With optB88-vdW on rev-vdW-DF2 geometries, we obtain for an ordered monolayer of the alkyne C8H6 (R-C≡CH → RCC* + ½ H2, R = phenyl) on bare Ni(111) (4.81 molecules per nm², 2 per cell) (remark: not checked against measurements; uncertain by about 0.2 μB) a coating-induced spin moment change of the ferromagnetic slab of -1.3 μB per molecule.
With optB88-vdW on rev-vdW-DF2 geometries, we obtain for an ordered monolayer of the carboxylic acid C19H38O2 (R-COOH → RCOO* + ½ H2, R = octadecyl) on bare Co(0001) surface (grafting density 4.76 molecules/nm², 1 per simulation cell) (remark: not checked against measurements; uncertain by about 0.2 μB) a coating-induced spin moment change of the ferromagnetic slab of -0.1 μB per molecule.